{"formula": "CuCsSe", "sg": "Cmcm, #63", "case": "(100)-oriented surface, slab thickness = 8.2 Å", "xc": "r2SCAN+rVV10+SOC", "remark": "doubtful: it includes the strain energy of another functional's geometry", "surface energy [J/m2]": 0.38}
{"formula": "CuIn2AsS2", "sg": "I-4m2", "case": "(100) surface, 10.2 Å film", "xc": "MACE-MPA-0+D3(BJ) (machine-learned potential)", "surface energy [J/m2]": 0.65}
{"formula": "double perovskite NiMnIn2O6", "case": "(010)-oriented surface, slab thickness = 5.3 Å", "xc": "vdW-DF2", "remark": "doubtful: it includes the strain energy of another functional's geometry", "surface energy [J/m2]": 1.18}
{"formula": "Au2Rb4O", "sg": "C2/m, #12", "case": "(010)-oriented surface, slab thickness = 4.3 Å", "xc": "HSE06", "surface energy [J/m2]": 0.11}
{"formula": "SnSc3O", "sg": "P4/mbm, #127", "case": "(101)-oriented surface, slab thickness = 12.7 Å", "xc": "SevenNet-l3i5 (machine-learned potential)", "remark": "doubtful", "surface energy [J/m2]": 1.23}
{"formula": "CrP4", "sg": "C2/c, #15", "case": "(001)-oriented surface, slab thickness = 5.3 Å", "xc": "r2SCAN", "remark": "doubtful: the cells may be in different spin or electronic states, so their differences needn't come from the stated change", "surface energy [J/m2]": 1.03}
{"formula": "LaPtAuGa2", "sg": "P4/nmm", "case": "(110) surface, 6.6 Å film", "xc": "r2SCAN", "surface energy [J/m2]": 1.20}
{"formula": "In2PdSr2", "sg": "C2/m, #12", "case": "(010)-oriented surface, slab thickness = 8.8 Å", "xc": "HSEsol", "remark": "doubtful: it includes the strain energy of another functional's geometry", "surface energy [J/m2]": 0.75}
{"formula": "AlTi3O", "sg": "Cmcm, #63", "case": "(110)-oriented surface, slab thickness = 8.7 Å", "xc": "HSE06", "remark": "doubtful: it includes the strain energy of another functional's geometry", "surface energy [J/m2]": 2.21}
{"formula": "IrO2", "sg": "P42/mnm", "case": "(100) surface, 9.0 Å film", "xc": "MACE-MPA-0 (machine-learned potential)", "surface energy [J/m2]": 1.73}
{"formula": "Ni2CoV2Si4", "sg": "I4mm, #107", "case": "(100)-oriented surface, slab thickness = 5.7 Å", "xc": "r2SCAN", "surface energy [J/m2]": 1.80}
{"formula": "Cs2SeF4Cl2", "sg": "I4/m, #87", "case": "(101)-oriented surface, slab thickness = 17.4 Å", "xc": "HISS+SOC", "remark": "doubtful: it includes the strain energy of another functional's geometry", "surface energy [J/m2]": 0.08}
{"formula": "GaAl2P2As", "sg": "Imm2, #44", "case": "(010)-oriented surface, slab thickness = 7.8 Å", "xc": "SevenNet-0+D3(BJ) (machine-learned potential)", "surface energy [J/m2]": 0.99}
{"formula": "Heusler CuNi2Sb", "case": "(110)-oriented surface, slab thickness = 10.4 Å", "xc": "r2SCAN", "surface energy [J/m2]": 1.09}
{"formula": "In3FeSc3Ge2", "sg": "P-62m, #189", "case": "(10-10)-oriented surface, slab thickness = 18.3 Å", "xc": "r2SCAN", "remark": "doubtful: it includes the strain energy of another functional's geometry", "surface energy [J/m2]": 1.12}
{"formula": "InNi2La", "sg": "R-3m, #166", "case": "(11-20)-oriented surface, slab thickness = 11.1 Å", "xc": "BLYP", "remark": "doubtful: it includes the strain energy of another functional's geometry", "surface energy [J/m2]": 0.90}
{"formula": "Mo4Ta3", "sg": "R-3m, #166", "case": "(10-11)-oriented surface, slab thickness = 11.4 Å", "xc": "HSE06", "remark": "doubtful: it includes the strain energy of another functional's geometry", "surface energy [J/m2]": 3.49}
{"formula": "PdNiAuIn2", "sg": "P3m1", "case": "(11-20) surface, 6.5 Å film", "xc": "vdW-DF-C09", "remark": "doubtful: it includes the strain energy of another functional's geometry", "surface energy [J/m2]": 1.35}
{"formula": "RuMoHf2", "sg": "P4/mmm, #123", "case": "(110)-oriented surface, slab thickness = 6.8 Å", "xc": "mBEEF", "remark": "doubtful: it includes the strain energy of another functional's geometry", "surface energy [J/m2]": 2.43}
{"formula": "MgB2C2", "sg": "Pnnm, #58", "case": "(001)-oriented surface, slab thickness = 8.3 Å", "xc": "PET-MAD-S 1.6 (machine-learned potential)", "surface energy [J/m2]": 2.71}
{"formula": "Ir2Ti3Ge3", "sg": "P-62m, #189", "case": "(10-10)-oriented surface, slab thickness = 18.3 Å", "xc": "r2SCAN", "surface energy [J/m2]": 2.10}
{"formula": "PdLa2O2", "sg": "I4/mmm, #139", "case": "(100)-oriented surface, slab thickness = 3.9 Å", "xc": "PBEsol", "surface energy [J/m2]": 0.75}
{"formula": "GaLa3O", "sg": "P4/mmm, #123", "case": "(110)-oriented surface, slab thickness = 8.0 Å", "xc": "r2SCAN", "surface energy [J/m2]": 0.66}
{"formula": "AuYMg2", "sg": "Cmcm, #63", "case": "(001)-oriented surface, slab thickness = 12.0 Å", "xc": "HSE06", "remark": "doubtful: it includes the strain energy of another functional's geometry", "surface energy [J/m2]": 1.00}